DFT-PBEsol gives Hf2ZrSiO8 (I-4m2) (on the lattice of Hf2TiSiO8) an electron effective mass of 0.63 m₀.